compound; system; functional; remark; result
one Mo atom adsorbed on 4% biaxially tensile-strained free-standing pristine monolayer h-BN; at the energy maximum along the penetration reaction coordinate; r2SCAN+rVV10; -; "distance from the sheet's mid-plane 0.48 Å; Bader charge of Mo 1.03 e; Hirshfeld moment of Mo 0.05 μB; net spin moment 0 μB; shortest Mo-N distance 1.94 Å; shortest Mo-B distance 1.98 Å"
lone Pd atom on a substrate-free h-BN monolayer having a divacancy; adatom at its binding site; r2SCAN+rVV10; this method missed its lab check; distance from the sheet's mid-plane 0.78 Å
one copper adatom on free-standing graphene bearing a Stone-Wales defect; adatom at its binding site; r2SCAN+rVV10; this method missed its lab check; distance from the sheet's mid-plane 2.14 Å
one Co adatom on free-standing monolayer h-BN with a four-atom hole (one N and its three neighbours) whose 6 rim atoms are replaced by O; at the energy maximum along the penetration reaction coordinate; r2SCAN+rVV10; -; "distance from the sheet's mid-plane 0.00 Å; Bader charge of Co 0.26 e; Hirshfeld moment of Co 1.41 μB; net spin moment 1 μB; shortest Co-O distance 2.16 Å; deformation energy of the sheet 0.06 eV"
isolated Sn atom on substrate-free 1T-ZrS2 single layer with a cross-layer S vacancy pair on nearest-neighbour top and bottom sites; adatom at its binding site; r2SCAN+rVV10; this method missed its lab check; distance from the sheet's mid-plane 2.62 Å
one molybdenum adatom on unsupported graphene with a 555–777 reconstructed divacancy; at the energy maximum along the penetration reaction coordinate; r2SCAN+rVV10; the saddle is unconfirmed; "distance from the sheet's mid-plane 0.29 Å; Bader charge of Mo 1.49 e; shortest Mo-C distance 1.88 Å; deformation energy of the sheet 9.55 eV"
one aluminum adatom on unsupported graphene with a 555–777 reconstructed divacancy; at the energy maximum along the penetration reaction coordinate; r2SCAN+rVV10; -; "distance from the sheet's mid-plane 0.74 Å; Bader charge of Al 2.27 e; Hirshfeld moment of Al 0.00 μB; net spin moment 0 μB; shortest Al-C distance 1.85 Å; deformation energy of the sheet 8.31 eV"
one Mo atom on free-standing pristine monolayer 1T-ZrS2; at the transition state for passing through; r2SCAN+rVV10; -; "distance from the sheet's mid-plane 0.24 Å; Bader charge of Mo 0.56 e; Hirshfeld moment of Mo 0.10 μB; net spin moment 0 μB; shortest Mo-S distance 2.37 Å; shortest Mo-Zr distance 2.55 Å"
Co adatom on a free-standing 1H-WSe2 monolayer with a V_Se2 column vacancy (top and bottom Se of the same column missing); at the energy maximum along the penetration reaction coordinate; r2SCAN+rVV10; -; "distance from the sheet's mid-plane 0.00 Å; Bader charge of Co -0.46 e; Hirshfeld moment of Co 1.19 μB; net spin moment 1 μB; shortest Co-W distance 2.21 Å; deformation energy of the sheet 3.56 eV"
one Fe atom on a free-standing graphene membrane with a H-terminated nanopore made by removing one six-membered ring, with 6 rim atoms bearing one H each; at the energy maximum along the penetration reaction coordinate; r2SCAN+rVV10; a lower path may be missing; "distance from the sheet's mid-plane 0.87 Å; Bader charge of Fe 0.45 e; Hirshfeld moment of Fe 3.85 μB; net spin moment 4 μB; shortest Fe-H distance 1.75 Å; shortest Fe-C distance 2.10 Å"
single Ca atom on free-standing monolayer 1H-TaS2 with a single Ta vacancy; at the site with the largest binding energy; rev-vdW-DF2; -; "distance from the sheet's mid-plane 0.02 Å; Bader charge of Ca 1.34 e; Hirshfeld moment of Ca 0.00 μB; net spin moment 0 μB; shortest Ca-S distance 2.69 Å; shortest Ca-Ta distance 3.35 Å"
single Fe atom on freestanding pristine monolayer 1T-HfS2; adatom at its binding site; r2SCAN+rVV10; this method missed its lab check; distance from the sheet's mid-plane 1.99 Å
one Ta atom on free-standing pristine monolayer 1H-TaS2; at the transition state for passing through; rev-vdW-DF2; -; "distance from the sheet's mid-plane 0.51 Å; Bader charge of Ta 1.48 e; Hirshfeld moment of Ta 0.00 μB; net spin moment 0 μB; shortest Ta-S distance 2.32 Å; shortest Ta-Ta distance 2.67 Å"
lone hafnium adatom on suspended monolayer graphene with a carbon monovacancy; at the energy maximum along the penetration reaction coordinate; r2SCAN+rVV10; -; "distance from the sheet's mid-plane 0.41 Å; Bader charge of Hf 2.10 e; Hirshfeld moment of Hf 0.00 μB; net spin moment 0 μB; shortest Hf-C distance 1.95 Å; deformation energy of the sheet 4.90 eV"
one gold atom on an unsupported, defect-free monolayer of 1H-WSe2; adatom at its binding site; r2SCAN+rVV10; this method missed its lab check; distance from the sheet's mid-plane 3.78 Å
lone Li atom on a substrate-free pristine GaSe single layer; adatom at its binding site; r2SCAN+rVV10; this method missed its lab check; distance from the sheet's mid-plane 3.87 Å